DFT results

Compound; Symmetry; Theory; CBM effective mass [m₀]
MgWN2; P63mc; hybrid DFT (HSE06); 0.46